tetragonal (P42/nmc) HfO2 with Mg on 6.25% of the cation sites and compensating vacancies on 3.12% of the O sites, clamped to the polar phase's (001) plane at -2% biaxial strain, in its own lowest orientation, one quasi-random Hf30Mg2O62 cell by HSE06 on r²SCAN+rVV10 geometries (remark: not checked against measurements; the tetragonal cell is distorted, and is tetragonal only on average) → energy of the highest filled state with respect to the polar Pca2_1 film's, with the anions as the alignment reference -0.11 eV, CBM position referenced to the CBM of the polar Pca21 film, using anion alignment 0.34 eV
t-HfO<sub>2</sub>:Gd (P42/nmc) with 6.25% Gd on the cation sublattice and 1.56% charge-compensating V_O on the O sublattice, Hf<sub>30</sub>Gd<sub>2</sub>O<sub>63</sub> SQS supercell, one configuration, matched to the polar phase's (001) plane at -3% biaxial strain, own lowest-energy orientation by HSE06 on r²SCAN+rVV10 geometries (remark: not checked against measurements; 4f levels left out) → energy of the highest filled state with respect to the polar Pca2_1 film's, with the anions as the alignment reference -0.06 eV, CBM position referenced to the CBM of the polar Pca21 film, using anion alignment 0.84 eV
polar orthorhombic (Pca21) ZrO2 with Ga on 6.25% of the cation sites and compensating vacancies on 1.56% of the O sites, clamped to the polar phase's (001) plane at +2% biaxial strain, in its own lowest orientation, one quasi-random Zr30Ga2O63 cell by HSE06 on r²SCAN+rVV10 geometries (remark: not checked against measurements) → energy of the highest filled state with respect to the polar Pca2_1 film's, with the anions as the alignment reference -0.02 eV, CBM position referenced to the CBM of the polar Pca21 film, using anion alignment 0.03 eV
La-doped polar orthorhombic HfO<sub>2</sub> (Pca2₁) with La on 6.25% of cation sites and charge-compensating vacancies on 1.56% of O sites, Hf<sub>30</sub>La<sub>2</sub>O<sub>63</sub> SQS supercell, one configuration, matched to the polar phase's (111) plane at +3% biaxial strain, own lowest-energy orientation by HSE06 on r²SCAN+rVV10 geometries (remark: not checked against measurements) → energy of the highest filled state with respect to the polar Pca2_1 film's, with the anions as the alignment reference 0.00 eV, CBM position referenced to the CBM of the polar Pca21 film, using anion alignment -0.01 eV
tetragonal (P42/nmc) ZrO2 with Al on 6.25% of the cation sites and Ta on 6.25% of the cation sites, clamped to the polar phase's (001) plane at 0% biaxial strain, in its own lowest orientation, one quasi-random Zr28Al2Ta2O64 cell by HSE06 on r²SCAN+rVV10 geometries (remark: not checked against measurements) → energy of the highest filled state with respect to the polar Pca2_1 film's, with the anions as the alignment reference -0.13 eV, CBM position referenced to the CBM of the polar Pca21 film, using anion alignment 0.08 eV
(La, Ta) co-doped monoclinic Hf<sub>0.5</sub>Zr<sub>0.5</sub>O<sub>2</sub> (P21/c) with 6.25% La and 6.25% Ta on the cation sites, Hf<sub>14</sub>Zr<sub>14</sub>La<sub>2</sub>Ta<sub>2</sub>O<sub>64</sub> SQS supercell, one configuration, matched to the polar phase's (001) plane at 0% biaxial strain, own lowest-energy orientation by HSE06 on r²SCAN+rVV10 geometries (remark: not checked against measurements) → energy of the highest filled state with respect to the polar Pca2_1 film's, with the anions as the alignment reference -0.02 eV, CBM position referenced to the CBM of the polar Pca21 film, using anion alignment -0.13 eV
vacancy-compensated Zn-doped ZrO<sub>2</sub> (monoclinic, P21/c) with 3.12% Zn on cation sites and 1.56% vacancies on O sites, Zr<sub>31</sub>ZnO<sub>63</sub> SQS supercell, one configuration, matched to the polar phase's (001) plane at 0% biaxial strain, own lowest-energy orientation by HSE06 on r²SCAN+rVV10 geometries (remark: not checked against measurements) → energy of the highest filled state with respect to the polar Pca2_1 film's, with the anions as the alignment reference -0.14 eV, CBM position referenced to the CBM of the polar Pca21 film, using anion alignment 0.12 eV
vacancy-compensated Mg-doped ZrO<sub>2</sub> (monoclinic, P21/c) with 6.25% Mg on cation sites and 3.12% vacancies on O sites, Zr<sub>30</sub>Mg<sub>2</sub>O<sub>62</sub> SQS supercell, one configuration, matched to the polar phase's (001) plane at 0% biaxial strain, own lowest-energy orientation by HSE06 on r²SCAN+rVV10 geometries (remark: not checked against measurements; the polar phase is strongly distorted) → energy of the highest filled state with respect to the polar Pca2_1 film's, with the anions as the alignment reference -0.13 eV, CBM position referenced to the CBM of the polar Pca21 film, using anion alignment -0.35 eV
Be-doped polar orthorhombic HfO<sub>2</sub> (Pca2₁) with Be on 3.12% of cation sites and charge-compensating vacancies on 1.56% of O sites, Hf<sub>31</sub>BeO<sub>63</sub> SQS supercell, one configuration, matched to the polar phase's (111) plane at +2% biaxial strain, own lowest-energy orientation by HSE06 on r²SCAN+rVV10 geometries (remark: not checked against measurements) → energy of the highest filled state with respect to the polar Pca2_1 film's, with the anions as the alignment reference 0.00 eV, CBM position referenced to the CBM of the polar Pca21 film, using anion alignment 0.00 eV
non-polar orthorhombic (Pbcn) HfO2 with Sc on 6.25% of the cation sites and compensating vacancies on 1.56% of the O sites, clamped to the polar phase's (111) plane at +3% biaxial strain, in its own lowest orientation, one quasi-random Hf30Sc2O63 cell by HSE06 on r²SCAN+rVV10 geometries (remark: not checked against measurements) → energy of the highest filled state with respect to the polar Pca2_1 film's, with the anions as the alignment reference -0.31 eV, CBM position referenced to the CBM of the polar Pca21 film, using anion alignment -0.08 eV
antipolar Pbca phase of HfO<sub>2</sub> with Y substituted on 12.5% of the cation sites and 3.12% of the O sites vacant for charge compensation, Hf<sub>28</sub>Y<sub>4</sub>O<sub>62</sub> SQS supercell, one configuration, matched to the polar phase's (111) plane at +2% biaxial strain, own lowest-energy orientation by HSE06 on r²SCAN+rVV10 geometries (remark: not checked against measurements) → energy of the highest filled state with respect to the polar Pca2_1 film's, with the anions as the alignment reference -0.09 eV, CBM position referenced to the CBM of the polar Pca21 film, using anion alignment 0.17 eV
antipolar Pbca phase of HfO<sub>2</sub> with Y substituted on 6.25% of the cation sites and 1.56% of the O sites vacant for charge compensation, Hf<sub>30</sub>Y<sub>2</sub>O<sub>63</sub> SQS supercell, one configuration, matched to the polar phase's (001) plane at 0% biaxial strain, own lowest-energy orientation by HSE06 on r²SCAN+rVV10 geometries (remark: not checked against measurements) → energy of the highest filled state with respect to the polar Pca2_1 film's, with the anions as the alignment reference -0.12 eV, CBM position referenced to the CBM of the polar Pca21 film, using anion alignment 0.48 eV
non-polar orthorhombic (Pbcn) HfO2 with Nd on 6.25% of the cation sites and compensating vacancies on 1.56% of the O sites, clamped to the polar phase's (111) plane at +2% biaxial strain, in its own lowest orientation, one quasi-random Hf30Nd2O63 cell by HSE06 on r²SCAN+rVV10 geometries (remark: not checked against measurements; 4f levels left out) → energy of the highest filled state with respect to the polar Pca2_1 film's, with the anions as the alignment reference -0.18 eV, CBM position referenced to the CBM of the polar Pca21 film, using anion alignment -0.18 eV
antipolar orthorhombic (Pbca) HfO2 with Ti on 12.5% of the cation sites, clamped to the polar phase's (111) plane at +2% biaxial strain, in its own lowest orientation, one quasi-random Hf28Ti4O64 cell by HSE06 on r²SCAN+rVV10 geometries (remark: not checked against measurements) → energy of the highest filled state with respect to the polar Pca2_1 film's, with the anions as the alignment reference 0.00 eV, CBM position referenced to the CBM of the polar Pca21 film, using anion alignment -0.15 eV